DFT results

Q: What does DFT (r2SCAN) give for W substituting for Ni at the Σ3 (112)[1-10] symmetric tilt grain boundary in NiAl with the CsCl structure (0.80 nm² per solute atom) (remark: not checked against measurements)?
A: The ΔE_seg for the lowest-energy segregation site, bulk NiAl substitutional reference (negative = attractive) is -0.47 eV.

Task: estimate the r²SCAN+rVV10 result for a Cl atom (in Cl3H3N2W; bonded to W; one of 3 alike) of the adsorbed product of the step N-WCl4* + N2H4 → N-WCl3(NHNH2)* + HCl (earlier: WCl5 binds at N-H and loses Cl as HCl) on (0001) face of beta-Si3N4 bearing 6.0 NH2 and 6.0 NH species per square nanometre (surface coverage 0.67 nm⁻²) (remark: the product may have lower forms).
Answer: bonded Cl–W distance 2.37 Å and height z (z = 0 at the top heavy atom of the adsorbate-free surface) 2.3 Å